Computed values

## gaseous Si(SiH3)Cl3, name: trichloro(silyl)silane
r²SCAN-D4//ωB97X-D3(BJ) results
remark: not checked against measurements
adiabatic electron affinity E_ea: 0.77 eV
negative-ion vertical detachment energy: 2.81 eV

## gaseous BEtCl2, name: dichloro(ethyl)borane
CCSD(T)//ωB97X-D3(BJ) results
remark: not checked against measurements; the ion is at best metastable
adiabatic electron affinity E_ea: 0.07 eV
negative-ion vertical detachment energy: 1.15 eV

## gaseous InCl(NC4H8), name: chloro(pyrrolidino)indium
ωB97M-V//ωB97X-D3(BJ) results
remark: not checked against measurements
adiabatic electron affinity E_ea: 2.46 eV

## gaseous SnMe(iPr), name: isopropyl(methyl)tin
ωB97M-V//ωB97X-D3(BJ) results
remark: not checked against measurements
adiabatic electron affinity E_ea: 0.84 eV